Computed values

Q: What does HSE06 on r2SCAN geometries give for P-doped ZnTe (F-43m, 6.25% of Te sites substituted, 1.1×10²¹ cm⁻³) (periodically arranged neutral impurities, cell dimensions from r2SCAN+rVV10 for the undoped crystal, no spin-orbit interaction) (remark: this method missed its lab check)?
A: The computed shift in bandgap energy from the undoped to the doped crystal (host-like band edges) is -0.089 eV.

Task: estimate the LAK on r2SCAN geometries result for V-doped 3C-SiC (F-43m) with 6.25% of the Si sites substituted (3.0×10²¹ cm⁻³) (periodically repeated neutral impurity with -42m point symmetry, at the pure host's r2SCAN lattice constants, SOC not included) (remark: not checked against measurements; another form is close in energy, and other methods may prefer it; other states lie between the host-like edges).
Answer: computed shift in bandgap energy from the undoped to the doped crystal (host-like band edges) 0.180 eV

Task: estimate the LAK on r2SCAN geometries result for cubic SrTiO3 (Pm-3m) with Zr on 3.7% of the Ti sites (6.2×10²⁰ cm⁻³) (periodic array of neutral dopants, at the undoped r2SCAN lattice, no spin-orbit coupling) (remark: the same calculation in HSE06 missed its lab check; forms that distort the whole host were lower).
Answer: computed shift in bandgap energy from the undoped to the doped crystal (host-like band edges) 0.037 eV

Task: estimate the DFT-r2SCAN result for InSb (space group F-43m) doped with 2.3×10²⁰ cm⁻³ Si occupying 1.56% of the Sb sublattice (periodically arranged neutral impurities, cell dimensions from r2SCAN+rVV10 for the undoped crystal, no spin-orbit interaction) (remark: the same calculation in HSE06 missed its lab check).
Answer: computed shift in bandgap energy from the undoped to the doped crystal (host-like band edges) -0.002 eV

Task: estimate the HSE06 on r2SCAN+rVV10 geometries result for HfS<sub>2</sub> (P-3m1) with 5.56% of the S sites occupied by N (1.7×10²¹ cm⁻³) (non-SOC calculation, bulk layered phase, ordered array of charge-neutral dopants, undoped lattice constants from r2SCAN+rVV10) (remark: this method missed its lab check).
Answer: computed shift in bandgap energy from the undoped to the doped crystal (host-like band edges) 0.211 eV

Task: estimate the HSE06 on r2SCAN geometries result for Zn-doped Si (Fd-3m, 3.12 at.% substitutional Zn, 1.5×10²¹ cm⁻³) (neutral dopants on a regular lattice, r2SCAN cell of the dopant-free crystal, SOC off) (remark: this method missed its lab check).
Answer: computed shift in bandgap energy from the undoped to the doped crystal (host-like band edges) -0.365 eV

Q: What does LAK on r2SCAN geometries give for anatase TiO<sub>2</sub>:Zr (I41/amd) with Zr_Ti on 1.56% of Ti sites, 4.6×10²⁰ cm⁻³ (neutral dopants on a regular lattice, r2SCAN cell of the dopant-free crystal, SOC off) (remark: the same calculation in HSE06 missed its lab check)?
A: The computed shift in bandgap energy from the undoped to the doped crystal (host-like band edges) is 0.017 eV.

Q: What does TASK on r2SCAN geometries give for ZnSe (space group F-43m) doped with 3.4×10²⁰ cm⁻³ Br occupying 1.56% of the Se sublattice (neutral dopants on a regular lattice, r2SCAN cell of the dopant-free crystal, SOC off) (remark: the same calculation in HSE06 missed its lab check)?
A: The computed shift in bandgap energy from the undoped to the doped crystal (host-like band edges) is -0.028 eV.

Task: estimate the DFT-r2SCAN result for Ge-doped GaSb (F-43m, 6.25% of Sb sites substituted, 1.1×10²¹ cm⁻³) (periodically arranged neutral impurities, cell dimensions from r2SCAN+rVV10 for the undoped crystal, no spin-orbit interaction) (remark: the same calculation in HSE06 missed its lab check).
Answer: computed shift in bandgap energy from the undoped to the doped crystal (host-like band edges) -0.061 eV

Q: What does DFT-r2SCAN give for 4H-SiC (P63mc) doped with 7.6×10²⁰ cm⁻³ Cd (1.56% of the C sublattice) (periodically repeated neutral dopants, h site coordinated by 4 Si, r2SCAN lattice constants of the pristine host, site symmetry 3m, no SOC) (remark: not checked against measurements; other states lie between the host-like edges)?
A: The computed shift in bandgap energy from the undoped to the doped crystal (host-like band edges) is 0.158 eV.

Q: What does HSE06 on r2SCAN geometries give for AlAs (F-43m) with Ge on 6.25% of the As sites (1.4×10²¹ cm⁻³) (periodic array of neutral dopants, at the undoped r2SCAN lattice, no spin-orbit coupling) (remark: this method missed its lab check)?
A: The computed shift in bandgap energy from the undoped to the doped crystal (host-like band edges) is -0.230 eV.

Q: What does HSE06 on r2SCAN+rVV10 geometries give for 2H-MoS<sub>2</sub> (P63/mmc) with a substitutional W_Mo density of 7.7×10²⁰ cm⁻³ (4.17% of the Mo sublattice) (non-SOC calculation, bulk layered phase, ordered array of charge-neutral dopants, undoped lattice constants from r2SCAN+rVV10) (remark: this method missed its lab check)?
A: The computed shift in bandgap energy from the undoped to the doped crystal (host-like band edges) is 0.001 eV.

Task: estimate the TASK on r2SCAN geometries result for Zn<sub>2</sub>SnO<sub>4</sub> (P<sub>4122</sub>):Ce_Sn 12.5%, 1.5×10²¹ cm⁻³ (neutral dopants on a regular lattice, r2SCAN cell of the dopant-free crystal, SOC off) (remark: the same calculation in HSE06 missed its lab check; other states lie between the host-like edges).
Answer: computed shift in bandgap energy from the undoped to the doped crystal (host-like band edges) 0.190 eV

Task: estimate the DFT-r2SCAN result for N-doped InAs (F-43m, 6.25% of As sites substituted, 1.1×10²¹ cm⁻³) (periodically arranged neutral impurities, cell dimensions from r2SCAN+rVV10 for the undoped crystal, no spin-orbit interaction) (remark: the same calculation in HSE06 missed its lab check; the doped cell's gap is inverted; the doped cell is a semimetal).
Answer: computed shift in bandgap energy from the undoped to the doped crystal (host-like band edges) -0.443 eV

Task: estimate the LAK on r2SCAN+rVV10 geometries result for 2H-MoS<sub>2</sub> (P63/mmc) with a substitutional Ti_Mo density of 7.7×10²⁰ cm⁻³ (4.17% of the Mo sublattice) (non-SOC calculation, bulk layered phase, ordered array of charge-neutral dopants, undoped lattice constants from r2SCAN+rVV10) (remark: not checked against measurements; its carriers just fill a band of the ordered array, and might be free in a random alloy).
Answer: computed shift in bandgap energy from the undoped to the doped crystal (host-like band edges) -0.096 eV

Task: estimate the TASK on r2SCAN geometries result for AlSb (space group F-43m) doped with 2.7×10²⁰ cm⁻³ Cd occupying 1.56% of the Al sublattice (periodically arranged neutral impurities, cell dimensions from r2SCAN+rVV10 for the undoped crystal, no spin-orbit interaction) (remark: the same calculation in HSE06 missed its lab check).
Answer: computed shift in bandgap energy from the undoped to the doped crystal (host-like band edges) -0.064 eV